hybrid DFT (HSE06) run on BN (F-43m), Mn migration by the interstitial mechanism, path: the lowest for long-range travel, charge +2 (remark: a change of spin could lower the barrier; a rival form or path lies close; not checked against measurements) finished: volume of migration, defined as +∂Em/∂p = 1.3 Å^3, strain derivative of the migration barrier for biaxial strain in the (001) plane (tensile positive), minimum over orientations = -79 meV/%, maximum ∂Em/∂ε_biax over orientations, (001) plane, tensile strain positive = 1 meV/%, minimum strain derivative of the migration barrier over orientations, uniaxial stress along [110] (tensile strain positive) = -170 meV/%, upper limit over orientations of the slope of hopping barrier versus tensile strain, uniaxial loading along [110] = 171 meV/%
RPBE run on interfacial Hf in the Cu(111)/SiO2(0001) coincidence interface (crystalline SiO2, α-quartz structure, O-terminated), A = 0.66 nm² per solute, coincidence lattice of 4:1 surface meshes, azimuthal rotation 0°, SiO2 strained by 2.8% and 2.8% (remark: not checked against measurements; an idealized interface, with no sites tried inside the SiO2; may depend strongly on the coverage) finished: solute binding energy at the most stable site relative to a substitutional site in bulk Cu, negative if bound = -3.88 eV